DFT results

[r2SCAN] CaGaO2Br (C2/m): electron density-of-states effective mass = 0.38 m_e, effective DOS Nc (T = 300 K) = 6e+18 cm⁻³, ΔE to next CB = 1.92 eV, effective hole mass = 1.7 m_e, effective hole mass for density of states calculations = 3.9 m_e, hole effective density of states (Nv) at 300 K = 1.9e+20 cm⁻³
[r2SCAN] barium erbium copper sulfide (BaErCuS3) (Cmcm): effective mass of electrons along the crystallographic a axis = 0.35 m_e, conduction-band effective mass along b = 0.82 m_e, electron effective mass along [001] = 0.93 m_e
[r2SCAN+rVV10] IO3 (P-1): electron effective mass me* at 3° to [011] = 0.41 m_e, electron effective mass me* at 4° to [01−1] = 0.64 m_e, me* at 4° from the (100) plane normal = 4.6 m_e
[r2SCAN+rVV10] DyCo(CN)6·4H2O (Cmcm): single-crystal elastic constant C44 = 25.3 GPa, single-crystal elastic constant C55 = 16.1 GPa, single-crystal elastic constant C66 = 11.5 GPa
[r2SCAN] ScAg3Zn2 (P63/mmc): wavelength of the reflectance dip = 440 nm, reflectance at the dip = 45 %
[r2SCAN+U+rVV10 shifted to the HSE06 gap] cesium potassium iron chloride (CsKFeCl4) (P21): refractive index nb at 589 nm = 1.68, refractive index at 589 nm at 34° to the c axis = 1.68, 589 nm refractive index along an indicatrix axis inclined at 48° to a = 1.70
[r2SCAN+rVV10] manganese aluminum telluride (MnAlTe4) (P2/m): Mn 3d projected DOS at the Fermi level (states/eV per Mn atom) = 0.14, Al 3p projected DOS at the Fermi level (states/eV per Al atom) = 0.071, Te 5s projected DOS at the Fermi level (states/eV per Te atom) = 0.008, Te 5p projected DOS at the Fermi level (states/eV per Te atom) = 0.58
[r2SCAN] Y5Mg3 intermetallic (P4/mmm): critical temperature for antiferromagnetic order = 95 K, magnetic transition temperature (MFA) = 248 K, Curie–Weiss temperature = 233 K, magnon bandwidth W = 493 meV
[r2SCAN] Ba2InGa7 (P-4m2): B0 = 52 GPa
[r2SCAN] GaAl intermetallic (P-1): E_form = 0.09 eV/atom
[r2SCAN] Sc3Ag2Zn9 intermetallic (Immm): ħω_p = 4.01 eV, rms band velocity at the Fermi level = 4.64 ×10⁵ m/s, figure of merit ρ0λ = 15.6 ×10⁻¹⁶ Ω m², minimum plasma energy ħω_p = 3.24 eV, maximum Drude plasma frequency = 4.80 eV, resistivity–mean free path product along the best axis = 11.8 ×10⁻¹⁶ Ω m²
[r2SCAN] calcium nickel rhodium antimonide (Ca2NiRh4Sb3) (P-4m2): E_form = -0.64 eV/atom
[r2SCAN] C14 Laves phase Na2K: real part of the relative permittivity at 633 nm = -6.3, absorptive part ε2 of the complex permittivity for 633 nm light = 0.82
[HSE06] rubidium lanthanum magnesium chloride (RbLaMgCl6) (P-31c): theoretical min. direct gap = 6.54 eV, theoretical Eg^SOC = 6.50 eV, theoretical min. direct gap (incl. SOC) = 6.50 eV
[r2SCAN] zinc indium gallium selenide (ZnInGaSe4) (I-4): r2SCAN band gap without spin-orbit coupling = 1.74 eV
[r2SCAN] Pt2AuZn8 intermetallic (Immm): unscreened intraband plasma energy = 6.51 eV, minimum unscreened ħω_p over polarizations = 5.19 eV, first (lowest) plasmon energy = 13.09 eV, plasmonic FOM (−Re ε/Im ε) at 633 nm = 1.1, solar absorptivity of the opaque material = 26 %, daylight transmittance of a 10 nm film = 29 %